Simulation summary

crystal; system; theory; remark; result
amorphous HfO₂ surface bearing 6.7 OH groups per nm²; reaction benzotriazole → C6H4N3* + H* (by N-H scission), supercell area of 1.19 nm²; r²SCAN+rVV10; "this method missed its lab check on barriers; one patch of a glass that a learned potential made"; "activation energy from the adsorbed state 0.12 eV; E_TS relative to the separated reactants -1.49 eV"
hydrogen-terminated Si(001)-2×1 surface; "reaction Si3H8(g) + H* → SiH3* + Si2H6(g) (exchange with a surface group; the molecule's Si atom gives one of its own H atoms to the leaving group, and takes the surface's) at a surface Ge atom next to Si, surface supercell of 2.36 nm²"; RPBE//r²SCAN+rVV10; not checked against measurements; "activation barrier relative to the adsorbed state 1.75 eV; E_TS relative to separated reactants 2.12 eV; activation energy of the reverse reaction starting from the adsorbed products 1.88 eV; energetic span of the reaction path, desorption included (largest rise from any state to a later one) 2.12 eV"
H-Si(110) surface with each top Si atom singly terminated; etch step (*Si)(*SiH)2SiH + CF2(g) → (*Si)(*SiH)SiH-CF2-*SiH (CF2 inserting into the Si-Si chain bond), in-plane cell area of 1.25 nm²; HSE06-D3(BJ)//r²SCAN+rVV10 with a ωB97M-V cluster correction; r2SCAN+rVV10 missed its lab check on barriers; "activation barrier relative to the adsorbed reactants 0.81 eV; TS energy relative to isolated reactants 0.67 eV; activation energy of the reverse reaction 2.14 eV; overall energy barrier (largest rise from any state to a later one) 0.81 eV"
amorphous SiO₂ surface bearing 4.1 OH groups per nm²; reaction O-H* + InCp → O-In* + CpH (InCp = (cyclopentadienyl)indium), supercell area of 1.45 nm²; optB88-vdW//r²SCAN+rVV10; "r2SCAN+rVV10 missed its lab check on barriers; one patch of a glass that a learned potential made; the adsorbed and transition states count from slightly different forms of the surface; the slab has a lower form"; activation energy from the adsorbed state 0.82 eV
amorphous Al₂O₃ surface bearing 7.2 OH groups per nm²; reaction OH* + EtOH → OEt* + H2O (EtOH = ethanol), supercell area of 1.11 nm²; HSE06-D3(BJ)//r²SCAN+rVV10; "r2SCAN+rVV10 missed its lab check on barriers; one patch of a glass that a learned potential made; the slab has a lower form"; "activation energy from the adsorbed state 0.95 eV; E_TS relative to the separated reactants -0.14 eV"
Si₃N₄ (amorphous, surface NH₂: 4.3 nm⁻², surface NH: 4.3 nm⁻²); "etch step (*N)SiF3 + H2O(g) → *NH + SiF3(OH)(g) (H2O breaking the last Si-N back bond; once the site has reacted with 2 HF; the site also has a dative bond to *NH2), scission of the 1.73 Å bond at five-coordinate Si, initially bound to F (1.61, 1.61, 1.63 Å) and N (1.73, 2.15 Å), 1.16 nm² cell"; HSE06-D3(BJ)//r²SCAN+rVV10 with a CCSD(T) cluster correction; "r2SCAN+rVV10 missed its lab check on barriers; its edge-sharing tetrahedra may be unusually reactive; one patch of a glass that a learned potential made; one site of one small amorphous model; the surface is metastable, as it has a lower form"; "activation barrier relative to the adsorbed reactants 1.33 eV; TS energy relative to isolated reactants 0.94 eV; reverse barrier height measured from the adsorbed product state 1.74 eV"
Ir(111), with a quarter layer of O in fcc hollows (2×2); reaction Ru(EtCp)2 → C14H17Ru* + H* (dissociative adsorption), surface supercell of 1.02 nm²; RPBE//r²SCAN+rVV10; "r2SCAN+rVV10 missed its lab check on barriers; a higher saddle may lie on the way"; "activation barrier relative to the adsorbed state 0.97 eV; E_TS relative to separated reactants 1.45 eV; reverse reaction barrier 0.25 eV; overall energy barrier (largest rise from any state to a later one) 1.45 eV"
hydroxylated m-ZrO₂(-111) with 4.5 bridging OH groups per nm²; "reaction (O)2Zr(C5H5)(NMe2)* + H2O → (O)2Zr(C5H5)(OH)* + HNMe2 (co-reactant's ligand exchange; following O-H* + ZrCp(NMe2)3 → O-Zr(C5H5)(NMe2)2* + HNMe2 and then O-H* + O-Zr(C5H5)(NMe2)2* → (O)2Zr(C5H5)(NMe2)* + HNMe2; the grafted Zr is bonded to three O of the surface), surface supercell of 1.33 nm²"; rev-vdW-DF2//r²SCAN+rVV10; r2SCAN+rVV10 missed its lab check on barriers; "activation barrier relative to the adsorbed state 0.77 eV; E_TS relative to separated reactants -0.23 eV; activation energy of the reverse reaction starting from the adsorbed products 1.32 eV; energetic span of the reaction path, desorption included (largest rise from any state to a later one) 1.17 eV"
clean GaN(0001)-(2×2) surface with Ga adatoms; "reaction CH4(g) → CH3* + H* (dissociative adsorption; CH3 goes to the Ga rest atom and H to the Ga adatom) at an adatom and the nearest rest atom (bare Ga and bare Ga), surface supercell of 1.05 nm²"; HSE06-D3(BJ)//r²SCAN+rVV10; r2SCAN+rVV10 missed its lab check on barriers; "activation barrier relative to the adsorbed state 1.17 eV; E_TS relative to separated reactants 0.92 eV; reverse reaction barrier 1.89 eV; overall energy barrier (largest rise from any state to a later one) 1.17 eV"
amorphous MoO₃, OH coverage 4.1 nm⁻² (native MoOx model); reaction Hf(NO3)4 → Hf(NO3)3* + NO3*, supercell area of 1.46 nm²; optB88-vdW//r²SCAN+rVV10; "r2SCAN+rVV10 missed its lab check on barriers; a higher saddle may lie on the way; an unconfirmed saddle; one patch of a glass that a learned potential made"; "activation energy from the adsorbed state 1.47 eV; E_TS relative to the separated reactants 0.10 eV"
H-covered 4H-SiC(0001) with bilayer steps, apart from the reacting sites; "reaction SiHCl(g) → SiHCl* (addition to dangling bonds; the Si atom bridges the two sites) at an atom of a step's edge and a top atom bonded to it (bare C and bare Si), surface supercell of 2.62 nm²"; r²SCAN+rVV10; "this method missed its lab check on barriers; no saddle was found"; activation barrier from the start of the path 0.00 eV